1. a-Ga2O3, O atom (bonded to 3 Ga at 1.83 to 1.90 Å) (the lower in coupling of 2 such), quenched structure 4, no defects: r2SCAN (remark: such values missed their lab check; a learned potential made the glass) NQCC C_Q for ¹⁷O 4.95 MHz, electric field gradient asymmetry parameter 0.32
2. a-InGaZnO4 at a low density of 4.75 g/cm³, O atom (neighbours Ga at 1.78 Å (which has 4 O), Ga at 1.79 Å (3 O); 2.83 Å from the defect) at interstitial H (charge -1; as H on metal; nearest metals Ga at 1.6 Å, Ga at 3.3 Å, Zn at 3.5 Å, Zn at 3.5 Å and Ga at 3.6 Å): r2SCAN (remark: such values missed their lab check; a learned potential made the glass; usually not the lowest form at this charge; includes a lasting rearrangement of the glass; the sign means little, as η is near 1) NQCC C_Q for ¹⁷O 5.11 MHz, electric field gradient asymmetry parameter 0.93